First-principles data

Crystal; Symmetry; Functional; Remark; Result
NaVMoO6; Cm; DFT (r2SCAN); without LO-TO splitting; highest phonon wavenumber at q = 0 (without LO–TO splitting) 998 1/cm
cubic Hg1 Pb1 Pd1; F-43m; DFT (r2SCAN); -; "planar-surface α_s 26 %; Q_LSP (−ε′/ε″) at 633 nm 1.30; R(633 nm) 78 %; T_vis (daylight, 10 nm thick film) 29 %"
LiMgF3; P21/c; DFT-PBEsol; -; density 2.89 g cm⁻³
OsSbP; Pmn21; DFT (r2SCAN); -; heat of formation -0.28 eV/atom
BaI4; Cmcm; r2SCAN+rVV10; -; net spin moment 0.00 μB per atom
double perovskite Cs2NaBiBr6; -; r2SCAN+rVV10; -; "density 4.46 g cm⁻³; E_hull (compound itself excluded from the hull) 8 meV per atom; cohesive energy of the solid 2.97 eV/atom"
rhombohedral Bi1 Br1 Mg2; R-3m; DFT (r2SCAN); -; net spin moment 0.00 μB per atom
orthorhombic Ga1 Pd2; Pnma; DFT (r2SCAN); -; net spin moment 0.00 μB per atom